Relaxed structures from a DFT study of the reaction O-GaMe2* + O3 → O-GaMe(OOOMe)* (oxidant's insertion; following O-H* + GaMe3 → O-GaMe2* + CH4; the grafted Ga is bonded to one O and one OH of the surface) on α-cristobalite SiO2(101) with 4.9 single silanols per nm²

They can include metastable forms and reference structures, such as a clean host or a free molecule. Learned potentials proposed many of the starting structures, and made any amorphous part.

A slab (C2GaH21O67Si32), relaxed in r2SCAN+rVV10 with the first 40 atoms held:
123
Lattice="12.8567 0 0 -2.0524 12.6918 0 0 0 25" pbc="T T F"
H 7.08 2.814 6
H 3.353 5.987 6
H -0.375 9.16 6
H 8.755 12.333 6
H 1.73 0.184 6.474
H 10.859 3.357 6.474
H 7.132 6.53 6.474
H 3.405 9.703 6.474
O 5.86 1.102 7.332
O 2.133 4.275 7.332
O 11.262 7.448 7.332
O 7.535 10.621 7.332
Si 6.589 2.542 7.355
Si 2.862 5.715 7.355
Si -0.866 8.888 7.355
Si 8.264 12.061 7.355
Si 2.254 0.294 7.843
O 9.266 0.518 7.774
Si 11.383 3.467 7.843
O 5.539 3.691 7.774
Si 7.656 6.64 7.843
O 1.812 6.864 7.774
Si 3.929 9.813 7.843
O 10.942 10.037 7.774
O 0 2.816 7.898
O 9.129 5.989 7.898
O 5.402 9.162 7.898
O 1.675 12.335 7.898
Si 5.232 0.017 8.345
O 2.383 1.84 8.29
Si 1.505 3.19 8.345
O 11.512 5.013 8.29
Si 10.634 6.363 8.345
O 7.785 8.186 8.29
Si 6.907 9.536 8.345
O 4.058 11.358 8.29
O 7.806 2.577 8.414
O 4.078 5.75 8.414
O 0.351 8.923 8.414
O 9.48 12.096 8.414
Si 9.103 1.72 8.85
Si 10.776 11.24 8.849
O 10.409 2.671 8.865
Si 5.379 4.893 8.853
O 6.681 5.849 8.863
Si 1.649 8.064 8.852
O 2.953 9.017 8.865
O -0.774 12.189 8.867
O 5.244 0.647 9.834
O 1.544 3.808 9.833
O 10.686 7.006 9.822
O 6.944 10.169 9.828
O 8.88 1.152 10.342
O 1.444 7.477 10.345
O 10.543 10.679 10.348
O 5.202 4.332 10.356
O 9.279 5.285 11.207
O 5.504 8.483 11.226
O 1.777 11.657 11.244
Si 4.622 0.381 11.302
O 0.121 2.122 11.262
Si 0.915 3.534 11.289
Si 10.033 6.715 11.26
Si 6.29 9.899 11.273
O -0.113 4.738 11.627
O 8.992 7.897 11.611
O 5.275 11.093 11.636
O 3.608 1.578 11.688
Si 9.406 1.324 11.862
Si 5.703 4.528 11.885
Si 1.942 7.672 11.873
Si 11.06 10.84 11.869
O 10.875 0.673 12.004
O -0.326 10.2 12.023
O 7.183 3.921 12.098
O 3.419 7.059 12.081
O 9.554 2.882 12.275
O 5.814 6.091 12.287
O 2.045 9.229 12.274
Si 1.209 10.614 12.345
O -1.684 12.385 12.336
O 5.804 0.37 12.401
Si 12.395 1.083 12.36
O 2.074 3.553 12.409
Si 8.732 4.267 12.352
O 11.191 6.737 12.392
Si 4.955 7.454 12.356
O 7.458 9.884 12.395
O 8.382 0.554 12.839
Si 3.415 2.731 12.819
O 4.673 3.745 12.842
Si -0.348 5.869 12.756
O 0.912 6.882 12.847
Si 8.774 9.021 12.755
O 10.047 10.022 12.842
Si 5.077 12.223 12.788
O 12.541 1.858 13.783
O 8.947 4.988 13.804
O 5.096 8.167 13.821
O 1.388 11.28 13.786
H 9.845 4.934 14.158
O -0.687 5.163 14.186
H 8.69 7.35 14.229
H 5.987 8.193 14.191
O 8.492 8.294 14.185
H 4.74 10.577 14.235
O 4.934 11.52 14.241
O 3.286 2.13 14.311
H -0.337 4.273 14.315
H 2.569 1.509 14.504
H 12.625 1.355 14.604
H -1.29 9.849 14.805
H 0.207 8.78 15.055
O -0.469 12.677 15.33
C -0.515 9.478 15.466
Ga 0.839 11.348 15.469
H -0.737 9.407 16.524
O 0.07 1.083 16.607
O 1.126 0.421 16.696
H 2.364 10.094 17.041
C 1.926 11.09 17.049
H 2.723 11.834 17.002
H 1.338 11.232 17.953

A slab (C2GaH21O67Si32), relaxed in r2SCAN+rVV10 with the first 40 atoms held:
123
Lattice="12.8567 0 0 -2.0524 12.6918 0 0 0 25" pbc="T T F"
H 7.08 2.814 6
H 3.353 5.987 6
H -0.375 9.16 6
H 8.755 12.333 6
H 1.73 0.184 6.474
H 10.859 3.357 6.474
H 7.132 6.53 6.474
H 3.405 9.703 6.474
O 5.86 1.102 7.332
O 2.133 4.275 7.332
O 11.262 7.448 7.332
O 7.535 10.621 7.332
Si 6.589 2.542 7.355
Si 2.862 5.715 7.355
Si -0.866 8.888 7.355
Si 8.264 12.061 7.355
Si 2.254 0.294 7.843
O 9.266 0.518 7.774
Si 11.383 3.467 7.843
O 5.539 3.691 7.774
Si 7.656 6.64 7.843
O 1.812 6.864 7.774
Si 3.929 9.813 7.843
O 10.942 10.037 7.774
O 0 2.816 7.898
O 9.129 5.989 7.898
O 5.402 9.162 7.898
O 1.675 12.335 7.898
Si 5.232 0.017 8.345
O 2.383 1.84 8.29
Si 1.505 3.19 8.345
O 11.512 5.013 8.29
Si 10.634 6.363 8.345
O 7.785 8.186 8.29
Si 6.907 9.536 8.345
O 4.058 11.358 8.29
O 7.806 2.577 8.414
O 4.078 5.75 8.414
O 0.351 8.923 8.414
O 9.48 12.096 8.414
Si 10.774 11.238 8.847
Si 9.108 1.721 8.852
O 10.409 2.678 8.862
Si 5.377 4.891 8.855
O 6.68 5.846 8.864
Si 1.65 8.067 8.855
O 2.955 9.018 8.865
O -0.774 12.186 8.867
O 5.286 0.637 9.832
O 1.535 3.827 9.826
O 10.676 7.009 9.82
O 6.908 10.162 9.834
O 10.51 10.663 10.332
O 8.943 1.157 10.356
O 5.181 4.309 10.35
O 1.448 7.515 10.362
O 0.119 2.126 11.237
O 9.205 5.336 11.202
O 1.772 11.655 11.229
Si 4.625 0.371 11.276
Si 0.884 3.553 11.271
Si 9.997 6.746 11.252
O 5.497 8.514 11.313
Si 6.277 9.935 11.302
O 3.599 1.584 11.584
O -0.145 4.747 11.625
O 8.981 7.949 11.593
O 5.276 11.145 11.665
Si 11.052 10.833 11.843
Si 9.418 1.379 11.89
Si 5.662 4.51 11.885
Si 1.927 7.707 11.898
O -0.336 10.184 11.955
O 10.887 0.76 12.149
O 7.145 3.912 12.109
O 3.396 7.089 12.118
O 9.545 2.948 12.262
Si 8.684 4.309 12.35
O 5.763 6.072 12.269
O 2.01 9.258 12.344
Si 1.169 10.644 12.344
O -1.664 12.388 12.26
O 5.754 0.375 12.429
Si 12.443 1.094 12.376
O 2.048 3.57 12.395
O 11.154 6.745 12.386
Si 4.939 7.455 12.412
O 7.471 9.945 12.397
Si 3.369 2.696 12.737
Si -0.382 5.886 12.749
O 8.354 0.631 12.833
O 4.631 3.701 12.838
O 0.883 6.892 12.84
Si 8.769 9.058 12.756
O 10.057 10.04 12.849
Si 5.07 12.275 12.819
O -0.154 1.767 13.841
O 8.887 5.034 13.801
O 1.215 11.389 13.771
O 5.079 8.064 13.907
H 0.771 1.774 14.126
O 3.029 1.925 14.138
H 3.311 1.001 14.162
H 9.778 4.974 14.17
O -0.72 5.195 14.187
H 8.645 7.364 14.207
H 5.963 8.269 14.23
O 8.483 8.315 14.175
H -0.364 4.315 14.347
O 4.999 11.656 14.3
H 4.358 10.968 14.529
H -0.896 9.39 14.722
H 0.556 8.257 14.88
C -0.124 8.958 15.353
O 2.923 9.998 15.366
Ga 1.184 10.712 15.461
H -0.392 8.757 16.382
O 3.219 9.198 16.52
H -0.55 12.236 16.462
C 0.407 11.867 16.827
H 3.15 0.008 16.969
O 2.274 9.219 17.359
H 0.28 11.325 17.759

A slab (C2GaH21O67Si32), relaxed in r2SCAN+rVV10 with the first 40 atoms held:
123
Lattice="12.8567 0 0 -2.0524 12.6918 0 0 0 25" pbc="T T F"
H 7.08 2.814 6
H 3.353 5.987 6
H -0.375 9.16 6
H 8.755 12.333 6
H 1.73 0.184 6.474
H 10.859 3.357 6.474
H 7.132 6.53 6.474
H 3.405 9.703 6.474
O 5.86 1.102 7.332
O 2.133 4.275 7.332
O 11.262 7.448 7.332
O 7.535 10.621 7.332
Si 6.589 2.542 7.355
Si 2.862 5.715 7.355
Si -0.866 8.888 7.355
Si 8.264 12.061 7.355
Si 2.254 0.294 7.843
O 9.266 0.518 7.774
Si 11.383 3.467 7.843
O 5.539 3.691 7.774
Si 7.656 6.64 7.843
O 1.812 6.864 7.774
Si 3.929 9.813 7.843
O 10.942 10.037 7.774
O 0 2.816 7.898
O 9.129 5.989 7.898
O 5.402 9.162 7.898
O 1.675 12.335 7.898
Si 5.232 0.017 8.345
O 2.383 1.84 8.29
Si 1.505 3.19 8.345
O 11.512 5.013 8.29
Si 10.634 6.363 8.345
O 7.785 8.186 8.29
Si 6.907 9.536 8.345
O 4.058 11.358 8.29
O 7.806 2.577 8.414
O 4.078 5.75 8.414
O 0.351 8.923 8.414
O 9.48 12.096 8.414
Si 9.106 1.72 8.852
O 10.408 2.676 8.863
Si 5.377 4.892 8.855
O 6.68 5.847 8.864
Si 1.651 8.068 8.857
O 2.956 9.018 8.864
Si 10.775 11.238 8.851
O -0.775 12.188 8.865
O 5.282 0.642 9.829
O 1.529 3.82 9.831
O 10.66 7.002 9.824
O 6.924 10.173 9.826
O 10.524 10.669 10.34
O 8.923 1.151 10.352
O 5.182 4.326 10.358
O 1.461 7.522 10.369
O 0.073 2.148 11.243
O 9.186 5.335 11.22
O 5.464 8.51 11.242
O 1.739 11.676 11.215
Si 4.598 0.387 11.264
Si 0.863 3.562 11.273
Si 9.976 6.748 11.257
Si 6.251 9.929 11.265
O 3.586 1.612 11.561
O -0.146 4.778 11.612
O 8.955 7.952 11.592
O 5.238 11.135 11.607
Si 9.385 1.364 11.889
Si 5.642 4.526 11.899
Si 1.906 7.738 11.913
Si 11.034 10.847 11.866
O -0.352 10.212 12.006
O 10.855 0.753 12.149
O 7.12 3.933 12.146
O 3.379 7.136 12.18
O 9.501 2.931 12.268
O 5.738 6.091 12.289
O 2.001 9.291 12.341
O -1.689 12.408 12.267
O 5.735 0.398 12.416
Si 12.407 1.106 12.38
O 2.019 3.564 12.407
Si 8.669 4.308 12.37
O 11.13 6.752 12.392
Si 4.935 7.486 12.389
O 7.41 9.939 12.395
Si 1.157 10.681 12.365
Si 3.349 2.698 12.737
Si -0.396 5.904 12.749
Si 8.728 9.069 12.745
O 8.322 0.592 12.825
O 4.598 3.723 12.841
O 0.857 6.924 12.846
O 10.001 10.059 12.833
Si 5.024 12.253 12.767
O -0.211 1.792 13.842
O 8.899 5.015 13.825
O 5.183 8.185 13.847
O 1.288 11.444 13.768
H 3.3 0.964 14.112
O 3.048 1.899 14.127
H 0.694 1.734 14.178
H 9.801 4.963 14.17
O -0.73 5.185 14.173
H 6.097 8.151 14.167
O 8.373 8.33 14.154
O 4.816 11.53 14.206
H -0.383 4.297 14.31
H 8.713 7.437 14.28
H 5.086 10.607 14.261
H 3.05 9.078 14.977
H 1.428 8.287 15.24
Ga 1.348 10.842 15.495
C 2.192 8.952 15.633
O -0.545 10.55 15.573
H 3.235 12.312 16.196
H 3.713 0.321 16.72
H 2.444 8.774 16.671
C 2.28 12.116 16.681
O -0.92 9.989 16.791
O 0.034 9.925 17.62
H 2.407 11.687 17.67

A slab (C2GaH21O67Si32), relaxed in r2SCAN+rVV10 with the first 40 atoms held:
123
Lattice="12.8567 0 0 -2.0524 12.6918 0 0 0 25" pbc="T T F"
H 7.08 2.814 6
H 3.353 5.987 6
H -0.375 9.16 6
H 8.755 12.333 6
H 1.73 0.184 6.474
H 10.859 3.357 6.474
H 7.132 6.53 6.474
H 3.405 9.703 6.474
O 5.86 1.102 7.332
O 2.133 4.275 7.332
O 11.262 7.448 7.332
O 7.535 10.621 7.332
Si 6.589 2.542 7.355
Si 2.862 5.715 7.355
Si -0.866 8.888 7.355
Si 8.264 12.061 7.355
Si 2.254 0.294 7.843
O 9.266 0.518 7.774
Si 11.383 3.467 7.843
O 5.539 3.691 7.774
Si 7.656 6.64 7.843
O 1.812 6.864 7.774
Si 3.929 9.813 7.843
O 10.942 10.037 7.774
O 0 2.816 7.898
O 9.129 5.989 7.898
O 5.402 9.162 7.898
O 1.675 12.335 7.898
Si 5.232 0.017 8.345
O 2.383 1.84 8.29
Si 1.505 3.19 8.345
O 11.512 5.013 8.29
Si 10.634 6.363 8.345
O 7.785 8.186 8.29
Si 6.907 9.536 8.345
O 4.058 11.358 8.29
O 7.806 2.577 8.414
O 4.078 5.75 8.414
O 0.351 8.923 8.414
O 9.48 12.096 8.414
Si 9.105 1.72 8.853
O 10.407 2.675 8.864
Si 5.376 4.889 8.852
O 6.678 5.847 8.864
Si 1.651 8.067 8.859
O 2.956 9.019 8.862
Si 10.781 11.238 8.854
O -0.777 12.197 8.862
O 5.259 0.676 9.812
O 1.514 3.84 9.82
O 10.657 7.003 9.823
O 6.9 10.171 9.832
O 5.183 4.284 10.338
O 8.921 1.151 10.357
O 1.469 7.524 10.371
O 10.596 10.666 10.354
Si 4.54 0.43 11.229
O 0.024 2.215 11.247
O 9.143 5.385 11.238
O 1.722 11.701 11.189
Si 0.828 3.622 11.257
Si 9.956 6.788 11.254
O 5.441 8.547 11.294
Si 6.239 9.953 11.285
O 3.522 1.646 11.532
O -0.171 4.849 11.58
O 8.959 8.021 11.554
O 5.233 11.177 11.625
Si 9.381 1.391 11.892
Si 5.631 4.51 11.878
Si 1.911 7.757 11.917
Si 11.067 10.897 11.89
O 10.841 0.781 12.183
O 9.493 2.962 12.245
O 7.107 3.924 12.159
O 5.734 6.083 12.205
O 3.372 7.129 12.196
O -0.32 10.304 12.16
O -1.693 12.472 12.238
O 2.031 9.316 12.307
O 5.702 0.48 12.363
Si 12.395 1.159 12.386
O 1.988 3.635 12.385
Si 8.649 4.332 12.375
O 11.1 6.799 12.398
Si 4.931 7.467 12.401
O 7.407 9.981 12.406
Si 1.228 10.725 12.41
Si 3.296 2.737 12.71
Si -0.417 5.956 12.74
Si 8.738 9.116 12.732
Si 4.977 12.339 12.717
O 8.309 0.62 12.84
O 4.577 3.722 12.824
O 0.835 6.971 12.844
O 10.001 10.12 12.833
O -0.203 1.829 13.849
O 8.889 5.013 13.838
O 1.524 11.503 13.775
O 5.204 8.053 13.891
O 2.932 1.954 14.091
O -0.761 5.213 14.15
O 8.413 8.349 14.13
H 3.234 1.036 14.159
H 0.718 1.804 14.151
H 9.797 4.971 14.168
H 8.767 7.46 14.246
H 6.126 8.138 14.17
O 4.607 11.66 14.178
H -0.362 4.352 14.312
H 5.295 11.142 14.65
H 3.549 8.92 15.222
Ga 2.714 11.368 15.207
H 1.779 9.1 15.335
H 5.094 1.15 15.708
C 2.74 9.448 15.724
O 6.305 10.047 15.651
C 4.678 0.309 16.265
H 3.645 0.548 16.52
H 2.779 9.278 16.796
O 5.733 9.961 16.798
O 4.801 10.782 17.027
H 5.243 0.198 17.19

A slab (C2GaH21O67Si32), relaxed in r2SCAN+rVV10 with the first 40 atoms held:
123
Lattice="12.8567 0 0 -2.0524 12.6918 0 0 0 25" pbc="T T F"
H 7.08 2.814 6
H 3.353 5.987 6
H -0.375 9.16 6
H 8.755 12.333 6
H 1.73 0.184 6.474
H 10.859 3.357 6.474
H 7.132 6.53 6.474
H 3.405 9.703 6.474
O 5.86 1.102 7.332
O 2.133 4.275 7.332
O 11.262 7.448 7.332
O 7.535 10.621 7.332
Si 6.589 2.542 7.355
Si 2.862 5.715 7.355
Si -0.866 8.888 7.355
Si 8.264 12.061 7.355
Si 2.254 0.294 7.843
O 9.266 0.518 7.774
Si 11.383 3.467 7.843
O 5.539 3.691 7.774
Si 7.656 6.64 7.843
O 1.812 6.864 7.774
Si 3.929 9.813 7.843
O 10.942 10.037 7.774
O 0 2.816 7.898
O 9.129 5.989 7.898
O 5.402 9.162 7.898
O 1.675 12.335 7.898
Si 5.232 0.017 8.345
O 2.383 1.84 8.29
Si 1.505 3.19 8.345
O 11.512 5.013 8.29
Si 10.634 6.363 8.345
O 7.785 8.186 8.29
Si 6.907 9.536 8.345
O 4.058 11.358 8.29
O 7.806 2.577 8.414
O 4.078 5.75 8.414
O 0.351 8.923 8.414
O 9.48 12.096 8.414
Si 9.106 1.718 8.857
O 10.406 2.675 8.866
Si 5.378 4.895 8.854
O 6.681 5.849 8.863
Si 1.65 8.064 8.851
O 2.953 9.019 8.863
Si 10.78 11.237 8.854
O -0.776 12.195 8.863
O 5.213 0.66 9.828
O 1.515 3.838 9.819
O 10.646 7.004 9.825
O 6.959 10.186 9.815
O 1.457 7.474 10.342
O 10.589 10.654 10.348
O 8.923 1.146 10.363
O 5.197 4.35 10.366
O 5.454 8.533 11.195
Si 6.26 9.936 11.235
Si 4.54 0.45 11.282
O 0.06 2.188 11.254
Si 0.841 3.608 11.262
O 9.203 5.344 11.258
Si 9.976 6.77 11.267
O 1.696 11.735 11.288
O 5.239 11.154 11.532
O 3.576 1.686 11.65
O -0.182 4.82 11.581
O 8.95 7.974 11.598
Si 9.393 1.35 11.902
Si 5.653 4.577 11.904
Si 1.922 7.717 11.874
Si 11.068 10.868 11.884
O 3.398 7.111 12.133
O -0.328 10.245 12.139
O 10.867 0.766 12.172
O 7.121 3.965 12.175
O 2.052 9.283 12.213
O -1.676 12.438 12.237
O 9.467 2.912 12.292
O 5.783 6.147 12.283
O 5.751 0.455 12.371
Si 12.425 1.132 12.391
O 1.999 3.659 12.383
Si 8.675 4.314 12.398
O 11.133 6.803 12.397
Si 4.935 7.516 12.353
O 7.391 9.957 12.39
Si 1.215 10.66 12.424
Si -0.398 5.937 12.736
Si 8.725 9.103 12.742
Si 5.002 12.268 12.672
O 8.341 0.53 12.841
Si 3.318 2.815 12.798
O 0.874 6.932 12.828
O 9.992 10.099 12.825
O 4.597 3.815 12.854
O 5.161 8.277 13.791
O -0.176 1.793 13.856
O 8.924 4.986 13.864
O 1.485 11.259 13.87
O 4.619 11.4 14.05
H 4.957 10.488 14.074
H 0.737 1.762 14.18
O 2.95 2.183 14.23
H 9.842 4.973 14.171
O -0.754 5.215 14.153
H 6.052 8.189 14.159
O 8.361 8.39 14.161
H -0.31 4.385 14.36
H 8.773 7.542 14.357
H 6.321 2.529 14.502
H 3.617 1.634 14.716
H 8.017 2.536 15.054
Ga 2.783 11.456 15.116
O 4.732 0.6 15.335
C 6.977 2.455 15.372
O 6.888 1.165 15.966
H 3.377 9.195 16.035
H 6.747 3.235 16.099
O 5.556 0.994 16.453
C 3.179 10.166 16.489
H 4.053 10.486 17.055
H 2.335 10.067 17.17

A slab (C2GaH21O67Si32), relaxed in r2SCAN+rVV10 with the first 40 atoms held:
123
Lattice="12.8567 0 0 -2.0524 12.6918 0 0 0 25" pbc="T T F"
H 7.08 2.814 6
H 3.353 5.987 6
H -0.375 9.16 6
H 8.755 12.333 6
H 1.73 0.184 6.474
H 10.859 3.357 6.474
H 7.132 6.53 6.474
H 3.405 9.703 6.474
O 5.86 1.102 7.332
O 2.133 4.275 7.332
O 11.262 7.448 7.332
O 7.535 10.621 7.332
Si 6.589 2.542 7.355
Si 2.862 5.715 7.355
Si -0.866 8.888 7.355
Si 8.264 12.061 7.355
Si 2.254 0.294 7.843
O 9.266 0.518 7.774
Si 11.383 3.467 7.843
O 5.539 3.691 7.774
Si 7.656 6.64 7.843
O 1.812 6.864 7.774
Si 3.929 9.813 7.843
O 10.942 10.037 7.774
O 0 2.816 7.898
O 9.129 5.989 7.898
O 5.402 9.162 7.898
O 1.675 12.335 7.898
Si 5.232 0.017 8.345
O 2.383 1.84 8.29
Si 1.505 3.19 8.345
O 11.512 5.013 8.29
Si 10.634 6.363 8.345
O 7.785 8.186 8.29
Si 6.907 9.536 8.345
O 4.058 11.358 8.29
O 7.806 2.577 8.414
O 4.078 5.75 8.414
O 0.351 8.923 8.414
O 9.48 12.096 8.414
Si 9.106 1.718 8.857
O 10.406 2.675 8.866
Si 5.378 4.895 8.855
O 6.682 5.849 8.863
Si 1.65 8.064 8.851
O 2.953 9.019 8.863
Si 10.78 11.237 8.854
O -0.776 12.195 8.863
O 5.213 0.661 9.828
O 1.515 3.837 9.819
O 10.646 7.004 9.825
O 6.96 10.187 9.815
O 1.456 7.473 10.341
O 10.589 10.654 10.348
O 8.922 1.146 10.363
O 5.197 4.352 10.366
O 5.456 8.532 11.191
Si 6.261 9.936 11.234
Si 4.54 0.45 11.281
O 0.059 2.188 11.255
Si 0.842 3.607 11.263
O 9.205 5.342 11.258
Si 9.977 6.769 11.267
O 1.695 11.735 11.286
O 5.238 11.151 11.531
O 3.576 1.687 11.649
O -0.181 4.82 11.582
O 8.95 7.971 11.598
Si 9.392 1.348 11.903
Si 5.653 4.579 11.905
Si 1.922 7.718 11.873
Si 11.069 10.867 11.884
O 3.398 7.111 12.131
O -0.328 10.245 12.14
O 10.866 0.765 12.172
O 7.121 3.966 12.175
O 2.052 9.284 12.21
O -1.677 12.437 12.238
O 9.465 2.91 12.296
O 5.783 6.148 12.286
O 5.751 0.454 12.37
Si 12.424 1.131 12.392
O 1.998 3.657 12.385
Si 8.675 4.313 12.399
O 11.134 6.803 12.397
Si 4.936 7.518 12.352
O 7.392 9.956 12.388
Si 1.216 10.66 12.422
Si -0.397 5.938 12.737
Si 8.725 9.101 12.741
Si 5 12.265 12.671
O 8.34 0.526 12.842
Si 3.319 2.814 12.799
O 0.875 6.933 12.828
O 9.992 10.097 12.825
O 4.597 3.816 12.854
O 5.162 8.285 13.787
O -0.178 1.791 13.857
O 8.924 4.987 13.864
O 1.49 11.258 13.868
O 4.615 11.393 14.047
H 4.946 10.477 14.062
H 0.734 1.759 14.183
O 2.954 2.18 14.23
H 9.842 4.974 14.172
O -0.753 5.217 14.154
H 6.053 8.194 14.155
O 8.36 8.389 14.161
H -0.308 4.388 14.362
H 8.769 7.539 14.354
H 6.329 2.533 14.503
H 3.624 1.633 14.715
H 8.027 2.534 15.05
Ga 2.786 11.452 15.118
O 4.743 0.598 15.33
C 6.988 2.453 15.37
O 6.899 1.161 15.958
H 6.762 3.23 16.102
O 5.568 0.99 16.447
H 2.458 9.323 16.421
H 4.156 9.822 16.479
C 3.127 10.176 16.522
H 2.966 10.646 17.492

A slab (C2GaH21O67Si32), relaxed in r2SCAN+rVV10 with the first 40 atoms held:
123
Lattice="12.8567 0 0 -2.0524 12.6918 0 0 0 25" pbc="T T F"
H 7.08 2.814 6
H 3.353 5.987 6
H -0.375 9.16 6
H 8.755 12.333 6
H 1.73 0.184 6.474
H 10.859 3.357 6.474
H 7.132 6.53 6.474
H 3.405 9.703 6.474
O 5.86 1.102 7.332
O 2.133 4.275 7.332
O 11.262 7.448 7.332
O 7.535 10.621 7.332
Si 6.589 2.542 7.355
Si 2.862 5.715 7.355
Si -0.866 8.888 7.355
Si 8.264 12.061 7.355
Si 2.254 0.294 7.843
O 9.266 0.518 7.774
Si 11.383 3.467 7.843
O 5.539 3.691 7.774
Si 7.656 6.64 7.843
O 1.812 6.864 7.774
Si 3.929 9.813 7.843
O 10.942 10.037 7.774
O 0 2.816 7.898
O 9.129 5.989 7.898
O 5.402 9.162 7.898
O 1.675 12.335 7.898
Si 5.232 0.017 8.345
O 2.383 1.84 8.29
Si 1.505 3.19 8.345
O 11.512 5.013 8.29
Si 10.634 6.363 8.345
O 7.785 8.186 8.29
Si 6.907 9.536 8.345
O 4.058 11.358 8.29
O 7.806 2.577 8.414
O 4.078 5.75 8.414
O 0.351 8.923 8.414
O 9.48 12.096 8.414
Si 9.107 1.719 8.853
O 10.407 2.676 8.866
Si 5.378 4.893 8.856
O 6.681 5.848 8.863
Si 1.65 8.064 8.852
O 2.953 9.02 8.863
Si 10.78 11.237 8.854
O -0.776 12.195 8.863
O 5.213 0.666 9.825
O 1.515 3.845 9.814
O 10.647 7.004 9.825
O 6.949 10.182 9.82
O 1.461 7.474 10.343
O 10.589 10.653 10.347
O 8.931 1.142 10.357
O 5.197 4.34 10.365
O 5.471 8.516 11.213
Si 6.265 9.925 11.247
Si 4.542 0.446 11.279
O 0.077 2.188 11.253
Si 0.849 3.613 11.26
O 9.201 5.349 11.258
Si 9.98 6.771 11.269
O 1.714 11.722 11.276
O -0.18 4.818 11.584
O 8.958 7.977 11.602
O 5.237 11.133 11.562
O 3.567 1.668 11.661
Si 9.414 1.353 11.891
Si 5.659 4.553 11.905
Si 1.931 7.711 11.875
Si 11.08 10.867 11.879
O 3.405 7.1 12.131
O -0.317 10.239 12.124
O 10.884 0.764 12.164
O 7.131 3.943 12.163
O 2.063 9.276 12.219
O -1.659 12.436 12.231
O 9.49 2.916 12.276
O 5.787 6.121 12.286
O 5.761 0.457 12.361
Si 12.443 1.13 12.389
O 2.015 3.672 12.37
Si 8.681 4.307 12.392
O 11.138 6.802 12.398
Si 4.945 7.493 12.364
O 7.404 9.959 12.395
Si 1.225 10.653 12.414
Si -0.393 5.936 12.739
Si 8.739 9.106 12.746
Si 5.016 12.28 12.669
O 8.358 0.537 12.829
Si 3.315 2.806 12.803
O 0.88 6.928 12.828
O 10.007 10.101 12.827
O 4.612 3.783 12.86
O 5.169 8.234 13.809
O -0.161 1.786 13.854
O 8.922 4.97 13.863
O 1.487 11.266 13.856
O 4.652 11.484 14.095
H 0.756 1.773 14.172
O 2.902 2.185 14.227
H 9.838 4.948 14.177
O -0.75 5.219 14.158
H 6.06 8.142 14.176
O 8.38 8.399 14.169
H 5.038 10.597 14.181
H 6.546 2.102 14.372
H -0.29 4.402 14.379
H 8.814 7.566 14.378
H 3.546 1.641 14.745
Ga 2.763 11.467 15.118
H 7.171 3.459 15.34
O 4.668 0.592 15.36
C 6.894 2.405 15.362
H 7.74 1.796 15.685
H 3.393 9.183 15.953
O 5.829 2.334 16.307
C 3.181 10.134 16.443
O 5.49 0.99 16.513
H 4.047 10.439 17.029
H 2.336 9.996 17.116

A slab (C2GaH21O67Si32), relaxed in r2SCAN+rVV10 with the first 40 atoms held:
123
Lattice="12.8567 0 0 -2.0524 12.6918 0 0 0 25" pbc="T T F"
H 7.08 2.814 6
H 3.353 5.987 6
H -0.375 9.16 6
H 8.755 12.333 6
H 1.73 0.184 6.474
H 10.859 3.357 6.474
H 7.132 6.53 6.474
H 3.405 9.703 6.474
O 5.86 1.102 7.332
O 2.133 4.275 7.332
O 11.262 7.448 7.332
O 7.535 10.621 7.332
Si 6.589 2.542 7.355
Si 2.862 5.715 7.355
Si -0.866 8.888 7.355
Si 8.264 12.061 7.355
Si 2.254 0.294 7.843
O 9.266 0.518 7.774
Si 11.383 3.467 7.843
O 5.539 3.691 7.774
Si 7.656 6.64 7.843
O 1.812 6.864 7.774
Si 3.929 9.813 7.843
O 10.942 10.037 7.774
O 0 2.816 7.898
O 9.129 5.989 7.898
O 5.402 9.162 7.898
O 1.675 12.335 7.898
Si 5.232 0.017 8.345
O 2.383 1.84 8.29
Si 1.505 3.19 8.345
O 11.512 5.013 8.29
Si 10.634 6.363 8.345
O 7.785 8.186 8.29
Si 6.907 9.536 8.345
O 4.058 11.358 8.29
O 7.806 2.577 8.414
O 4.078 5.75 8.414
O 0.351 8.923 8.414
O 9.48 12.096 8.414
Si 9.106 1.718 8.856
O 10.406 2.676 8.866
Si 5.378 4.894 8.855
O 6.681 5.849 8.863
Si 1.65 8.064 8.852
O 2.953 9.02 8.863
Si 10.78 11.237 8.854
O -0.777 12.195 8.863
O 5.214 0.661 9.828
O 1.514 3.84 9.818
O 10.642 7.005 9.825
O 6.958 10.188 9.814
O 1.46 7.474 10.342
O 10.59 10.653 10.347
O 8.926 1.142 10.361
O 5.199 4.348 10.365
O 5.448 8.541 11.197
Si 6.255 9.944 11.233
Si 4.537 0.456 11.28
O 0.047 2.201 11.255
Si 0.836 3.617 11.26
O 9.192 5.357 11.264
Si 9.972 6.779 11.269
O 1.689 11.743 11.288
O 5.236 11.163 11.527
O 3.575 1.696 11.645
O -0.181 4.835 11.575
O 8.952 7.989 11.599
Si 9.392 1.353 11.9
Si 5.651 4.581 11.904
Si 1.921 7.724 11.875
Si 11.068 10.876 11.882
O 3.396 7.117 12.143
O -0.331 10.251 12.144
O 10.864 0.77 12.18
O 7.117 3.967 12.182
O 2.051 9.291 12.208
O -1.674 12.448 12.224
O 9.465 2.918 12.278
O 5.781 6.152 12.275
O 5.745 0.46 12.372
Si 12.423 1.139 12.391
O 1.992 3.664 12.383
Si 8.672 4.318 12.4
O 11.129 6.81 12.399
Si 4.935 7.521 12.355
O 7.386 9.967 12.388
Si 1.213 10.666 12.424
Si -0.4 5.947 12.735
Si 8.722 9.118 12.741
Si 4.999 12.275 12.67
O 8.336 0.539 12.84
Si 3.314 2.822 12.795
O 0.87 6.943 12.83
O 9.989 10.115 12.826
O 4.591 3.824 12.855
O 5.169 8.276 13.794
O -0.17 1.792 13.857
O 8.926 4.973 13.871
O 1.486 11.262 13.871
O 4.619 11.406 14.048
H 4.963 10.496 14.076
H 0.745 1.765 14.176
O 2.943 2.184 14.224
H 9.846 4.967 14.172
O -0.754 5.22 14.15
H 6.066 8.194 14.153
O 8.352 8.412 14.162
H -0.301 4.398 14.363
H 8.801 7.594 14.394
H 6.331 2.499 14.476
H 3.609 1.634 14.71
H 8.012 2.546 15.071
Ga 2.785 11.461 15.117
O 4.73 0.604 15.331
C 6.966 2.456 15.364
O 6.879 1.178 15.984
H 3.471 9.229 16.045
H 6.705 3.249 16.067
O 5.542 1.006 16.455
C 3.18 10.178 16.495
H 2.302 10.011 17.119
H 3.992 10.546 17.12
